Simulation summary

compound; symmetry; case; theory; result
orthorhombic Ru₂Ni₈PrLa; Pmma; (100) surface plane; r2SCAN; surface energy γ 1.81 J m⁻²
NaInSnO4; Pmc21; -; r2SCAN; volume per atom 12.3 A^3/atom
AlTaO4; Pbcn; (110) surface; r2SCAN; surface energy γ 1.41 J m⁻²
orthorhombic CdHgZr; Pnma; -; r2SCAN; "formation energy with respect to competing phases 24 meV per atom; total DOS at the Fermi energy 0.54 per eV per atom"